According to rev-vdW-DF2, a 4-atom Co cluster on bare Si(100), with buckled dimers (p(2×2)) (unreacted with the surface) (remark: the same calculation in r2SCAN+rVV10 missed its lab check; an atom lies within the surface; may include a change of the surface itself; rests on an intact structure that is metastable against reacting with the surface; its magnetic state differs between methods; the flat form isn't level) has an energy of the heaped or upright form less the flat-lying form of 1.55 eV. According to DLPNO-CCSD(T)/CBS//B3LYP-D4 plus ωB97M-V/SMD solvation, the splitting of SiH₃-OH at its Si-O bond by H₃PO₄ with water as the solvent (3 further explicit waters, etchant at 1 mol/L, associative path) (remark: this method missed its lab check) has a Gibbs energy barrier at 25 °C (largest rise from the reactants or any minimum reached first) of 72.9 kJ/mol and a log10 of the Eyring rate per bond in s⁻¹ (25 °C, 1 mol/L of etchant) of 0.0. According to r2SCAN, the P21/c monoclinic phase of ZrO₂ with Al dopants on 3.12% of cation sites and Ta co-dopants on 3.12% (stress-free, one quasi-random Zr30AlTaO64 cell) has a mean static permittivity (at fixed strain) of 20.3, a lowest principal static permittivity (at fixed strain) of 16.8, a middle principal static permittivity (at fixed strain) of 21.2 and a highest principal static permittivity (at fixed strain) of 23.0. At the ωB97M-V//ωB97X-D3(BJ) level, gaseous Ru(CO)3(py) (name: tricarbonyl(pyridine)ruthenium) shows a Ru 4d share of the orbital emptied by vertical ionization of 75 %, a C 2p share of the orbital emptied by vertical ionization of 8 %, a Ru 5s share of the orbital emptied by vertical ionization of 7 %, a O 2p share of the orbital emptied by vertical ionization of 7 % and a root-mean-square radius of the orbital emptied by vertical ionization of 1.4 Å.